GGA-PBEsol run on (101)-oriented alpha-cristobalite SiO2 with 4.9 Q3 Si-OH surface sites per nm², band of the Si-O stretch of OH bonded to Si (mixed with the bend of OH bonded to Si; motion of the slab's own bonds; the lower in wavenumber of 2 such; one mode per cell) at the reacting site before the step O-MoCl4* + SiH4 → O-MoHCl3* + SiH3Cl (earlier: MoCl5 binds at O-H and loses Cl as HCl), 1.6 nm² cell (remark: not checked against measurements) finished: IR intensity per cell from the dynamic dipole normal to the surface = 27 km/mol